Calculated properties

r²SCAN+rVV10 with HSE06 band edges gives Li at the Cd position (Li_{Cd}) in ordered Hg0.5Cd0.5Te (#156) an acceptor ionization energy (1-/0) of 0.04 eV and an acceptor level (1-/0) below Ec of 0.57 eV.

r²SCAN with HSE06 band edges gives Li on Sr's site in Ba3SrZn2W2O12 (R3m) (remark: further charges may be stable) a transition level (1-/1+) above Ev of 0.79 eV and a transition level (1-/1+) below Ec of 3.70 eV.

DD-RSH-CAM gives As at the S position (As_{S}) in SrS3 (strontium trisulfide) (#113) (2c lattice site at (0, 0.5, 0.19) in reduced coordinates) a donor level (0/1+) above Ev of 0.72 eV, a donor ionization energy (0/1+) of 2.32 eV, an acceptor ionization energy (1-/0) of 1.60 eV and an acceptor level (1-/0) below Ec of 1.45 eV.

HSE06 predicts that an O-site vacancy (V_{O}) in tetragonal zinc orthotitanate (Wyckoff position 8d at (0.02, 0.26, 0.25)) (remark: further charges may be stable) has a transition level (0/2+) above Ev of 2.91 eV and a transition level (0/2+) below Ec of 1.25 eV.